DFT results

We ran r²SCAN+rVV10 on the etch step (*Si)SiF3 + H2O(g) → *SiH + SiF3(OH)(g) (H2O breaking the last Si-Si back bond; once the site has reacted with 2 HF) on dimer-reconstructed Si(100)-(2×1) surface with each dimer atom capped by one H (1.18 nm² supercell) and found that its zero-point correction to the activation barrier from the adsorbed state is -0.09 eV, its zero-point contribution to the energy of the transition state above the separated reactants is -0.02 eV, its ΔZPE of adsorption before reaction is 0.06 eV and its difference in zero-point vibrational energy between the separated products and the separated reactants is -0.01 eV.
When the reaction Ga-O-H* + Hf(NMe2)4 → Ga-O-Hf(NMe2)3* + HNMe2 (next cycle's ligand exchange; following O-H* + GaMe3 → O-GaMe2* + CH4 and then O-GaMe2* + H2O → O-GaMe(OH)* + CH4 and then O-GaMe(OH)* + H2O → O-Ga(OH)2* + CH4; the grafted Ga is bonded to one O and one OH of the surface) on α-cristobalite SiO$_2$(101) with 4.9 Q3 silanols (single Si-OH) per nm² (1.63 nm² supercell) is calculated with r²SCAN+rVV10 (remark: other bonds change too), the ZPE(TS) − ZPE(initial state of the path) is -0.08 eV, the zero-point vibrational contribution to the energy of the activated complex, relative to the separated reactants is -0.04 eV and the zero-point vibrational contribution to the energy of reaction, from isolated reactants to isolated products is 0.03 eV.